Computed values

monoclinic ZrO2 (space group P21/c), Mn on Zr's site, net spin 3 μB at charge 0 and 4 μB at charge -1; DD-r2SCAN (remark: such values missed their lab check); E$_{em}$ for electron capture at q = 0 (vertical, if radiative) 2.42 eV; vertical optical ionization energy, electron to the conduction band, initial charge state -1 5.09 eV
reaction Ru(Me-amd)2(CO)2* → Ru(Me-amd)(CO)2* + Me-amd* on Ru(0001) precovered with 3.8 NH per nm², 1.59 nm² cell, Me-amd: N,N'-dimethylacetamidinate; harmonic transition-state theory on optB88-vdW//rev-vdW-DF2 (remark: the same calculation in rev-vdW-DF2 missed its lab check on clean surfaces' barriers; the barrier may be far too high, as the path may not begin at the reactant's lowest pose; DFT didn't follow the whole path; may be too fast, as any rise to the separated fragments isn't counted); decadic logarithm of the forward rate coefficient in s⁻¹ at 200 °C 9.6; decadic logarithm of the forward rate coefficient in s⁻¹ at 300 °C 10.4; decadic logarithm of the forward rate coefficient in s⁻¹ at 400 °C 11.0; common logarithm of the reaction probability per surface collision from the gas phase at 300 °C, layer blocking not included 0.0
amorphous phase of Ta$_{54}$Si$_{36}$N$_{10}$, liquid-quenched, without atomic vibrations; r2SCAN + Kubo-Greenwood on PBEsol geometries (remark: this method missed its lab check on glasses; quenched so fast that a real film may be bonded otherwise; a learned potential made the glass); residual electrical resistivity ρ$_{res}$ 185 μΩ cm
otherwise clean Si0.5Ge0.5(001)-2×1, strained to the lattice of Si (−2.0%), reaction PHC(CH3)3* → PC(CH3)3* + H* (decomposition of an adsorbed fragment; the group's H moves to a surface Ge atom that is three or more bonds from its site, and its P atom bonds to a surface Si atom that is two bonds from its site) at the two atoms of one dimer (Si-PHC(CH3)3 and Si-H), 2.36 nm² cell; HSE06-D3(BJ)//r2SCAN+rVV10 (remark: r2SCAN+rVV10 missed its lab check on barriers; may be too high, as neighbouring dimers tilt alike at a saddle; one random arrangement of the alloy); forward reaction barrier, E$_a$,fwd 1.21 eV; barrier for the reverse reaction 1.25 eV
the reaction SiH(CH3)3* → SiH(CH3)2* + CH3* on Mo(110) precovered with 5.3 Br per nm², 1.12 nm² cell; harmonic transition-state theory on optB88-vdW//rev-vdW-DF2 (remark: the same calculation in rev-vdW-DF2 missed its lab check on clean surfaces' barriers; the layer rearranges into a higher form than its reference, and a lower one may exist; only an estimate, as no saddle converged; may be too fast, as any rise to the separated fragments isn't counted); decadic logarithm of the forward rate coefficient in s⁻¹ at 200 °C 2.3; decadic logarithm of the forward rate coefficient in s⁻¹ at 300 °C 3.8; decadic logarithm of the forward rate coefficient in s⁻¹ at 400 °C 4.9
dried a-SiO$_2$ slab with a free OH coverage of 1.4 nm⁻² and strained Si exposed at the surface, N atom (bonded to 2 C and Si, and to Si of the surface) of intact adsorbed SiH(NMe2)3, surface concentration Γ = 0.69 nm⁻²; PBEsol ΔSCF on r2SCAN+rVV10 geometries (remark: not checked against measurements; one small patch, and a learned potential made the glass; the surface is metastable, as it has a lower form; at best metastable, as a reacted form is lower); N 1s core-level shift relative to N bonded to 2 C and Si in gas-phase SiH(NMe2)3 2.36 eV
gas-phase protolysis Co(Me-amd)2 + HCl → Co(Me-amd)Cl + HMe-amd, HMe-amd: N,N'-dimethylacetamidine, Me-amd: N,N'-dimethylacetamidinate; collision theory for hard spheres 5 Å across (remark: not checked against measurements; no saddle was found, and the real rate may be far lower); upper bound on log10(k$_∞$/cm³ molecule⁻¹ s⁻¹) at 100 °C -9.4; upper bound on log10(k$_∞$/cm³ molecule⁻¹ s⁻¹) at 200 °C -9.4; upper bound on log10(k$_∞$/cm³ molecule⁻¹ s⁻¹) at 300 °C -9.3; upper bound on log10(k$_∞$/cm³ molecule⁻¹ s⁻¹) at 400 °C -9.3
Cu(111)-mediated dissociation BH$_2$N(C(CH$_3$)(NCH(CH$_3$)$_2$))(CH(CH$_3$)$_2$)_ad → BHN(C(CH$_3$)(NCH(CH$_3$)$_2$))(CH(CH$_3$)$_2$)_ad + H_ad; r2SCAN+rVV10//rev-vdW-DF2 (remark: the same calculation in rev-vdW-DF2 missed its lab check; a lower, chelated state may have been missed); activation energy from the adsorbed reactant 0.60 eV
CH$_2$C(ads) → CHC(ads) + H(ads) on tetragonal MoSi$_2$(110) (Mo/Si termination); r2SCAN+rVV10//rev-vdW-DF2 (remark: the same calculation in rev-vdW-DF2 missed its lab check; a much lower path may exist); activation energy from the adsorbed reactant 1.71 eV
amorphous Al2O3 on amorphous InGaZnO4, added O atom (bonded to 2 Al at 1.75 to 1.85 Å and 1 In at 2.16 Å; 1.8 Å into the amorphous Al2O3 from the interface) at interstitial O (charge -2; 1.8 Å into the amorphous Al2O3 from the interface) in a stack; HSE06 (remark: one small model of the interface; includes a wider rearrangement of the stack; atoms move off their sites); IAO atomic charge of oxygen in the electronic ground state -0.89 e
α-AlF3(01-12) at its sixfold site, reaction Al* + 3 F* + 2 Hhfac(g) → Al vacancy + AlF(hfac)2(g) + 2 HF(g) at a top Al atom (originally bonded to 6 F), 1.92 nm² cell; RPBE//r2SCAN+rVV10 (remark: r2SCAN+rVV10 missed its lab check on which materials etch); overall reaction energy, normalized per atom removed 2.86 eV
non-polar orthorhombic HfO$_2$ (space group Pbcn) co-doped with 3.12 cat.% Mg and 6.25 cat.% Nb, zero external stress, random alloy modelled by one Hf$_{29}$Nb$_2$MgO$_{64}$ SQS; r2SCAN+rVV10; volume per cation 36.18 Å^3
rutile SnO$_2$, mercury at the tin position (Hg$_{Sn}$), charge -1, spin 1/2, about C2h symmetry, nucleus: Sn with 6 O at 2.05 to 2.07 Å, 6.73 Å from the atom with the most spin, mean of 2 alike; HSE06 (remark: the isotropic part lacks core polarization); ¹¹⁹Sn isotropic hyperfine parameter -13.3 MHz; anisotropic ¹¹⁹Sn hyperfine coupling constant b (A∥ = a + 2b) -2.51 MHz
an O vacancy with added H near the interface of SiO2 on the polar faces of GaN, 1.4 Å into the amorphous SiO2 from interface 2, the N face, (000-1), of GaN against SiO2; HISS (remark: one site in one model; shallow levels aren't counted; the passivant doesn't stay bonded at the defect; a nearby site is lower; a lower state of another sort isn't counted; includes a wider rearrangement of the stack); charge state with minimum formation energy at the GaN VBM 3 e; stable charge state for the Fermi level at the GaN conduction band minimum 1 e
Si–N bond cleavage by H$_3$PO$_4$ together with H$_3$O⁺ in the silicon nitride cluster model Si(NH$_2$)F$_2$-N(SiH$_3$)$_2$ in aqueous solution, 3 extra explicit H2O, [preassociated etchant] = 1 M, associative mechanism; PBE0-D3(BJ)/SMD//B3LYP-D4 (remark: this method missed its lab check); relative Gibbs energy of the pre-reactive complex (25 °C, separated reactants as zero) 12.9 kJ/mol; Gibbs free energy of the first intermediate (adduct) relative to the separated reactants at 25 °C -21.8 kJ/mol; Gibbs free energy of TS2 (Si–O bond formation) relative to the separated reactants at 25 °C -7.4 kJ/mol; Gibbs free energy of the second intermediate (adduct) relative to the separated reactants at 25 °C -22.3 kJ/mol; ΔG(separated reactants → H-transfer TS3) at 25 °C 1.4 kJ/mol; Gibbs energy ΔG at 25 °C of the third intermediate (an adduct) referenced to infinitely separated reactants -46.5 kJ/mol
ML TiOF$_2$ (structure type: NbOI$_2$), optimized after seeding polar displacements; PBEsol (remark: the same calculation in r2SCAN+rVV10 missed its lab check; the polar form is unstable; another form is lower than the polar one); polar metal displacement d$_M$ along the metal–oxygen chain 0.186 Å